First-principles data

With transition-state theory on r²SCAN+rVV10, we obtain for the reaction OH* + Hacac → acac* + H2O (Hacac = acetylacetone (enol)) on amorphous Al2O3 with 7.2 OH per nm² (1.11 nm² cell, gas at 10 Pa) (remark: this method missed its lab check on sticking probabilities; one patch of a glass that a learned potential made; other bonds change too; the slab has a lower form) a lg(r_net / s⁻¹) per site, competing pathways excluded, T = 150 °C of 3.7, a lg(r_net / s⁻¹) per site, competing pathways excluded, T = 250 °C of 4.1, a lg(r_net / s⁻¹) per site, competing pathways excluded, T = 350 °C of 3.8 and a lg(r_net / s⁻¹) per site, competing pathways excluded, T = 450 °C of 3.3.
Calculations on the reaction O(surface) + Br2(g) → 2 Br(surface) + 1/2 O2(g) on initially clean bixbyite In₂O₃(111) with 6.8 O atoms per nm² each replaced by 2 Br (surface unit cell of 1.78 nm²) with HSE06//r²SCAN+rVV10 (remark: not checked against measurements; a rebuilt layer, which a real surface needn't reach) yield a coverage-averaged reaction energy, 0 → this coverage of -0.15 eV.
With r²SCAN+rVV10, we obtain for a 180° wall with an (010) wall plane in the polar o-phase (Pca2_1) of ZrO₂ (Pbca-type wall configuration (polar layers in register, tetragonal pattern reversed) at a biaxial strain of -2% across the polar axis) (remark: not checked against measurements) a theoretical band-gap energy (of a single domain, on the supercell's k-mesh) of 4.38 eV, a theoretical band-gap energy (with the walls, on the supercell's k-mesh) of 4.35 eV, a ΔE_VBM relative to a single domain of -0.01 eV and a conduction band offset relative to a single domain of -0.04 eV.
With B2GP-PLYP-D3(BJ)//ωB97X-D3(BJ), we obtain for the splitting of a free MoClI molecule into neutral MoCl and I fragments (remark: not checked against measurements) a dissociation energy at 0 K of 2.76 eV.
With detailed balance with unit sticking on r²SCAN+rVV10//rev-vdW-DF2, we obtain for N2H4 adsorbed on N/Ti-terminated TiN(100) (remark: the same calculation in rev-vdW-DF2 missed its lab check on binding energies) a log10 of the rate constant for desorption in s⁻¹ at 200 °C of 5.2, a log10 of the rate constant for desorption in s⁻¹ at 300 °C of 7.2 and a log10 of the rate constant for desorption in s⁻¹ at 400 °C of 8.6.
With PBEsol, we obtain for a single Ti adatom on Ti(0001) under 1.5% biaxial compressive strain (remark: the same calculation in r2SCAN+rVV10 missed its lab check on metal adatoms; the program warned about an electronic state) an energy of adsorption from the free atom (negative for stable adsorption) of -5.190 eV.
With HSE06 on r²SCAN+rVV10 geometries, we obtain for Dy-substituted anatase TiO₂ with 2 Dy on the Ti sublattice and 1 vacancy on the O sublattice per 12 f.u. (most favorable arrangement found, no external stress) (remark: the same calculation in r2SCAN+rVV10 missed its lab check; the rutile cell is partly reconstructed; the rutile cell can't hold a distortion that may lower it; the anatase cell is partly reconstructed; these methods wrongly put other TiO2 phases below rutile) a ΔE_tot w.r.t. the rutile-type phase of -67.3 meV per formula unit.
Calculations on a W_Zr center in triclinic ordered Hf₀.₅Zr₀.₅O₂ in P1̄ (alloy with an ordered atomic arrangement) with r²SCAN with HSE06 band edges yield a ZPL position for hole capture by a center of charge +1 of 2.85 eV, a Franck-Condon shift d_FC for capture of a hole by a center of charge +1 of 0.86 eV, a mean phonon energy of the q → q + 1 hole-capture transition with q = +1 of 78 meV, a lower limit of the Huang-Rhys parameter for hole capture at q = +1 of 11.0, a classical activation barrier to radiationless hole capture at a centre of charge +1 of 1.15 eV and a FWHM at 300 K of the luminescence from hole capture by a centre of charge +1 of 0.64 eV.
Calculations on the loss of F⁻ from HfOF on gas-phase electron attachment to leave neutral HfO with PBE0-D3(BJ)//ωB97X-D3(BJ) (remark: not checked against measurements) yield a thermodynamic energy threshold E_thr at 0 K of 2.66 eV.
With scalar-relativistic r²SCAN, we obtain for an isolated pair of neutral Ni and Br atoms (lowest electronic state found, classical scattering by the repulsive part of the potential, by centre-of-mass energy) (remark: not checked against measurements) a σ_MT(E = 100 eV) of 3.62 Å², a σ_MT(E = 300 eV) of 2.32 Å², a σ_MT(E = 1000 eV) of 1.30 Å² and a σ_MT(E = 3000 eV) of 0.662 Å².
Calculations on a N_Al center in wurtzite aluminum nitride in P6₃mc (charge -3, spin 1/2, about C1 symmetry, nucleus: N with 1 N at 1.34 Å and 2 Al at 1.81 Å, 1.34 Å from the atom with the most spin) with HSE06 yield a l = 1 component of the spin population in the atom's PAW sphere of 0.256 electrons.
Calculations on an O atom (bonded to 1 In, 1 Ga and 2 Zn; 3.58 Å from the defect) at an O vacancy (charge 0; the missing O was bonded to 1 In, 1 Ga and 2 Zn; nearest metals Ga at 1.7 Å, In at 1.8 Å, Zn at 2.5 Å, Zn at 2.6 Å and Ga at 3.4 Å) in amorphous InGaZnO4 (cooled at 270 K/ps) with r2SCAN (remark: such values missed their lab check; a learned potential made the glass) yield a ¹⁷O quadrupolar coupling constant C_Q of -1.62 MHz and a η_Q of 0.48.
Calculations on the initial uptake of tetrakis(dimethylamido)hafnium with no inhibitor on bare W(110) versus hydroxylated monoclinic HfO2(-111), with 2.3 terminal OH and 2.3 bridging OH per nm² (precursor pressure at the surface 10 Pa) with transition-state theory on optB88-vdW//r²SCAN+rVV10 (no better than guessing on published processes) (remark: r2SCAN+rVV10 missed its lab check on sticking probabilities; first steps on ideal surfaces, not a film's selectivity; this approach missed its lab check on selectivity; uptake on W(110) may be too high; uptake on crystalline HfO2 may be too high) yield a log10 of the uptake rate on W(110) over that on crystalline HfO2 (150 °C) of 0.0, a log10 of the uptake rate on W(110) over that on crystalline HfO2 (250 °C) of 0.0 and a log10 of the uptake rate on W(110) over that on crystalline HfO2 (350 °C) of 0.0.
With r²SCAN-D4//ωB97X-D3(BJ), we obtain for the gas-phase ion-pair formation e⁻ + AlCl(NMe3) → AlCl⁻ + NMe3⁺ + e⁻ (remark: not checked against measurements) a thermodynamic energy threshold E_thr at 0 K of 7.81 eV.
With LAK on r²SCAN geometries, we obtain for an O atom (bonded to 1 In and 2 Zn; 3.58 Å from the defect) at an O vacancy (charge 0; the missing O was bonded to 3 In and 1 Zn; nearest metals In at 1.9 Å, In at 2.2 Å, Zn at 2.3 Å, In at 2.3 Å and Zn at 3.2 Å) in amorphous oxide with a metal composition of In:Ga:Zn = 4:2:3 (remark: such values missed their lab check; a learned potential made the glass; it may ionize in a larger cell) a ¹⁷O quadrupolar coupling constant C_Q of 3.77 MHz.
Calculations on Hf(MeCp)2Me(OMe) adsorbed on W(110), with half a layer of O in threefold hollows (2×1) (adsorbed as the whole molecule, 0.59 per square nanometre) with vdW-DF2 (remark: at best metastable, as a reacted form is lower in r2SCAN+rVV10) yield a shortest C(adsorbate)-W(surface) bond length of 2.42 Å.
With r²SCAN+rVV10, we obtain for the etch step (*O)3SiH + HF(g) + NH3(g) → (*O)2SiHF + *OH + NH3(g) (HF breaking the Si-O back bond, with NH3 as the proton's relay) on α-cristobalite SiO2(101) with 4.9 Si-H per nm² (1.63 nm² cell) (remark: the saddle covers only a later part of the step) a vibrational zero-point correction to ΔE‡ with respect to the pre-reaction adsorption complex of -0.02 eV and a ΔE_ZPE of the transition state vs. separated reactants of 0.13 eV.
Calculations on F at the Mo(110)/TiN(001) coincidence interface (1 solute per 0.84 nm², 12:10 surface unit cell match, twist angle 26.2°, TiN strain -1.9% and -4.1%) with RPBE (remark: the same calculation in r2SCAN missed its lab check; an idealized interface, with no sites tried inside the TiN; the fracture surfaces are metastable) yield a Rice-Wang change in work of separation per solute atom, solute on the Mo fracture surface (negative if embrittling) of -2.74 eV.
Calculations on the reaction Ir(acac)(CO)2(g) → Ir(s) + 3/2 C2H2(g) + 4 CO(g) + 2 H2(g) (acac: acetylacetonate) with RPBE//rev-vdW-DF2 (remark: this method missed its lab check, putting depositions too far uphill) yield a reaction energy from total electronic energies of 7.30 eV, a free energy change of the reaction at 200 °C, 1 bar of each gas of 1.96 eV, a free energy change of the reaction at 300 °C, 1 bar of each gas of 1.02 eV and a free energy change of the reaction at 400 °C, 1 bar of each gas of 0.08 eV.
Calculations on the reaction Rh(acac)(CO)2(g) + 3 O2(g) → Rh(s) + 3 CO2(g) + 4 CO(g) + 7/2 H2(g) (acac: acetylacetonate) with r²SCAN+rVV10//rev-vdW-DF2 (remark: this method missed its lab check, putting depositions too far uphill) yield a reaction energy from total electronic energies of -6.63 eV, a free energy change of the reaction at 200 °C, 1 bar of each gas of -11.56 eV, a free energy change of the reaction at 300 °C, 1 bar of each gas of -12.42 eV and a free energy change of the reaction at 400 °C, 1 bar of each gas of -13.28 eV.
Calculations on the reaction Mo(NtBu)2(NMe2)2 → Mo(NtBu)2(NMe2)* + NMe2* (Mo(NtBu)2(NMe2)2 = bis(tert-butylimido)bis(dimethylamido)molybdenum) at a full inhibitor layer of acetylacetone (enol) (bound by Hacac → C5H7O2* + ½ H2; 3.3 per nm²), less one molecule per cell, on clean Mo(110) (supercell area 1.54 nm², p_gas = 10 Pa) with transition-state theory on r²SCAN+rVV10 (remark: not checked against measurements; with estimated vibrations) yield an activation energy for reaction out of the adsorbed state from the Arrhenius equation at 250 °C of 1.58 eV, a log10 of the attempt frequency for reaction from the adsorbed state in s⁻¹ at 250 °C of 8.5, a log10 of the forward rate constant from the adsorbed state (s⁻¹) at 250 °C of -6.7 and a base-10 logarithm of the per-site forward rate in s⁻¹ at 250 °C, assuming no reverse reaction of -14.1.
With CCSD(T)//ωB97X-D3(BJ), we obtain for the gas-phase dissociative ionization e⁻ + SiH2MeCl → SiHMeCl + H⁺ + 2 e⁻ (remark: not checked against measurements) a thermodynamic energy threshold E_thr at 0 K of 17.55 eV.
With rev-vdW-DF2, we obtain for the reaction CH2NC(CH3)NC* → CHNC(CH3)NC* + H* on Ru(10-15) a length of the breaking C-H bond in the transition state of 1.58 Å, a TS imaginary mode frequency with a frozen slab (absolute value) of 839 cm⁻¹, a net Bader charge of the adsorbate at the transition state of -1.05 e and a ZPE(TS) − ZPE(reactant state) of -0.15 eV.
Calculations on off-center H on the Cu site in tetragonal copper dialuminide (CuAl₂) in I4/mcm with PBEsol + defect scattering theory (remark: not checked against measurements) yield a Tr(Δρ_0)/(3c) (c → 0) of 3.65 μΩ cm per at.%.